Computed values

Q: What does HSE06 give for a (10-10)-oriented Ni<sub>2</sub>BaSi surface (R-3m) (11.6 Å thick)?
A: The computed energy band gap is 0.00 eV.

Task: estimate the OFR2 result for Al<sub>3</sub>GaPd<sub>4</sub>La<sub>2</sub> (C222).
Answer: density of electronic states g(E) within roughly 0.4 eV on either side of the Fermi level 0.654 states/eV per atom